Computed values

[r²SCAN] tetragonal AgInS2, +3% shear strain between [100] and [001]: lowest optical phonon at the zone centre (negative if imaginary) = 32.02 cm⁻¹